Sb1 Sn1 V6 (#200) by HSE06 => ΔE_f -0.26 eV atom⁻¹